- LaIr5/InAlAs2(110) contact: DFT-r2SCAN interfacial energy σ -0.27 J m-2
- PdSi/Si(110) contact, with Zr segregated at the interface: DFT-r2SCAN interfacial energy σ 0.57 J m-2